PBEsol predicts that the (100) surface of PtNi6 in C2/m (10.0 Å film) has a surface energy of 2.70 J/m2.
r2SCAN gives a neutral missing iridium atom (v_Ir) in B2 IrAl (32-atom cell) a mean outward shift of the defect site's first shell of neighbours of -0.119 Å and a largest shift of a host atom of 0.119 Å.
HSE06 gives a freestanding sheet of Bi5SbTe2Se7 an electron affinity of 4.88 eV.
r2SCAN gives a (10-10)-cut slab of manganese bismuthide (MnBi) (about 11 Å thick, with As for the outermost Bi) a calculated band gap of 0.00 eV.
PBE+D3(BJ) gives the (11-20) surface of CdZn3O4 in P3m1 (6.6 Å film) an electron affinity of 4.78 eV.
MACE-MPA-0 (machine-learned potential) gives the (010) surface plane of ordered AlP0.25As0.75 in Cm (4.0 Å film) a surface energy of 0.64 J/m2.
rev-vdW-DF2 gives the (100) surface plane of Mo5W in C2/m (15.4 Å film) (remark: doubtful: it includes the strain energy of another functional's geometry) a surface energy of 3.33 J/m2.
PBE gives ordered Al0.25In0.75P0.5As0.5 in Pm a volume of 26.4 Å³/atom.